Computed values

## amorphous In-Ga-Zn-O (In:Ga:Zn = 1:3:2), Zn atom (bonded to 4 O; 3.50 Å from the defect) (the higher in coupling of 2 such) at an O vacancy with one H 3.8 Å away (charge -1; as H on metal; the missing O was bonded to 3 Ga; the metals nearest to the vacant site are Ga at 1.4 Å, In at 2.1 Å, Zn at 2.4 Å, Ga at 3.3 Å and Ga at 3.4 Å)
r2SCAN meta-GGA results
remark: such values missed their lab check; a learned potential made the glass; metals trap two of the electrons, and in HSE06 such forms are almost never as stable as charge +1; the sign means little, as η is near 1
quadrupole coupling C_Q of ⁶⁷Zn: 29.8 MHz
field-gradient asymmetry η: 0.91

## α-quartz O2Si (P3_221), (Al_Si + Hf_Si) complex, charge 0, spin 1/2, about C1 symmetry, nucleus: Al with 4 O at 1.68 to 1.79 Å, part of the defect, 1.79 Å from the atom with the most spin
HSE06 hybrid DFT results
remark: HSE06, which gave the structure, may spread the hole too far; the isotropic part lacks core polarization
principal ²⁷Al hyperfine value (smallest in size): -26.8 MHz
principal ²⁷Al hyperfine value (middle in size): -28.6 MHz
principal ²⁷Al hyperfine value (largest in size): -29.1 MHz

## c-BN, (Mg_B + H_i) complex, charge +1, spin 1/2, about Cs symmetry, nucleus: N with 3 B at 1.52 Å and 1 Mg at 1.86 Å, with the most spin
PBEsol on HSE06 geometries results
remark: probably depends on the cell's size
isotropic ¹⁴N hyperfine coupling a: 5.56 MHz
axial ¹⁴N hyperfine coupling b (A∥ = a + 2b): 10.6 MHz
net spin on the atom (in its Voronoi cell): 0.188 electrons

## amorphous In-Ga-Zn-O (In:Ga:Zn = 2:1:2), Ga atom (bonded to 5 O at 1.83 to 2.16 Å), melt-quench model no. 7, without defects
r2SCAN meta-GGA results
remark: such values missed their lab check; a learned potential made the glass
quadrupole coupling C_Q of ⁷¹Ga: 21.8 MHz
field-gradient asymmetry η: 0.66

## metathesis reaction HfH2F2 + BH3 → HfH3F + BH2F in the gas phase
collision-limit rate theory on PBE0-D3(BJ)//ωB97X-D3(BJ) results
remark: not checked against measurements; no saddle was found, and the real rate may be far lower; the pair may be trapped as a complex
log10 of an upper bound on the rate constant in cm³ molecule⁻¹ s⁻¹ (100 °C, high-pressure limit): -21.7
log10 of an upper bound on the rate constant in cm³ molecule⁻¹ s⁻¹ (200 °C, high-pressure limit): -18.9
log10 of an upper bound on the rate constant in cm³ molecule⁻¹ s⁻¹ (300 °C, high-pressure limit): -17.2
log10 of an upper bound on the rate constant in cm³ molecule⁻¹ s⁻¹ (400 °C, high-pressure limit): -15.9

## protonolysis reaction Ga(C2H5)2Cl(g) + HCl(g) → Ga(C2H5)Cl2(g) + C2H6(g)
PBE0-D3(BJ)//ωB97X-D3(BJ) results
reaction enthalpy at 298 K: -130.6 kJ/mol

## H adatom on Rh(211) already carrying 3.7 Si atoms/nm², slab area 1.07 × 10⁻¹⁴ cm² per cell
rev-vdW-DF2 results
shortest bond from adsorbate H to surface Rh: 1.81 Å

## amorphous In-Ga oxide (In:Ga = 1:2), O atom (neighbours Ga at 1.90 Å (which has 4 O), Ga at 1.97 Å (5 O), In at 2.20 Å (5 O), In at 2.24 Å (6 O); 2.45 Å from the defect) at an O vacancy holding one H (charge +1; as H on metal; the missing O was bonded to 1 In and 2 Ga; nearest metals Ga at 1.7 Å, In at 2.0 Å, Ga at 2.6 Å, Ga at 3.3 Å and In at 3.4 Å)
r2SCAN meta-GGA results
remark: such values missed their lab check; a learned potential made the glass
quadrupole coupling C_Q of ¹⁷O: 2.65 MHz
field-gradient asymmetry η: 0.79

## gaseous N2O, name: nitrous oxide
G0W0@ωB97X-D3(BJ)//ωB97X-D3(BJ) results
binding energy of occupied level 1 (counted from the highest, with levels of like energy grouped): 12.9 eV
binding energy of occupied level 2 (counted from the highest, with levels of like energy grouped): 16.7 eV
binding energy of occupied level 3 (counted from the highest, with levels of like energy grouped): 19.2 eV

## hexagonal Se2W (P6_3/mmc), 2H, tensile loading ∥ [10-10], uniaxial stress state
r2SCAN+rVV10 results
transverse strain (perpendicular to the load and to [-12-10], at 30% tensile strain): -5.0 %
transverse strain (perpendicular to the load and to [-12-10], at 32.5% tensile strain): -4.9 %

## individual Pd atom on an uncovered InAs(110) substrate
DFT (PBEsol) results
remark: the same calculation in r2SCAN+rVV10 missed its lab check on metal adatoms; the adatom is metastable, as it's lower once it enters or rearranges the surface; it lies within the top layers, so is no ordinary adatom
adsorption energy from the free atom (negative if bound): -3.917 eV

## initially bare Mo(100), after adsorbing 15.2 Br per nm², removal of one surface atom as MoBr4(g), 0.79 nm² cell
RPBE//r2SCAN+rVV10 results
remark: not checked against measurements; a rebuilt layer, which a real surface needn't reach; an upper bound; its electronic state is in doubt; r2SCAN+rVV10's magnetism here may be an artefact
removal energy (at the easiest site found, with any ligands taken from the surface): -0.50 eV